When triclinic Ni4P2SbAsS4 (P1) is calculated with revTPSS (remark: doubtful: it includes the strain energy of another functional's geometry), the energy of mixing ΔE_mix (reference states: Ni2PAsS2 and Ni2PSbS2, both in space group P21) is 6.232 meV/atom.